formula; space group; system; functional; electronic DOS in a window of about ±0.2 eV centered on the Fermi energy [states/eV per atom]
CoPdGe2; P21; on the lattice of RuPdGe2; r²SCAN; 0.477